transition-state theory on r²SCAN+rVV10 (no better than guessing on published processes) gives the initial uptake of SiH2I2 after the inhibitor butanethiol (100 Pa; a layer with a one-molecule gap in each cell wherever it stays) on adsorbate-free TiN(100) versus a-Si$_{3}$N$_{4}$ with coverages of 4.3 NH$_{2}$ nm⁻² and 4.3 NH nm⁻² (precursor at 10 Pa) (remark: this method missed its lab check on sticking probabilities; first steps on ideal surfaces, not a film's selectivity; one patch of a glass that a learned potential made; the limits are for a further step that takes 1 s or no time; the slab has a lower form; this approach missed its lab check on selectivity; uptake on TiN(100) is rough) a lower limit of log10(uptake rate on TiN(100) / uptake rate on Si$_{3}$N$_{4}$) at 250 °C of -10.3, a lower limit of log10(uptake rate on TiN(100) / uptake rate on Si$_{3}$N$_{4}$) at 400 °C of -10.5, a lower limit of log10(uptake rate on TiN(100) / uptake rate on Si$_{3}$N$_{4}$) at 550 °C of -10.5, a log10 of the TiN(100)/Si$_{3}$N$_{4}$ uptake rate ratio, upper limit, at 250 °C of -4.8, a log10 of the TiN(100)/Si$_{3}$N$_{4}$ uptake rate ratio, upper limit, at 400 °C of -3.5 and a log10 of the TiN(100)/Si$_{3}$N$_{4}$ uptake rate ratio, upper limit, at 550 °C of -2.6.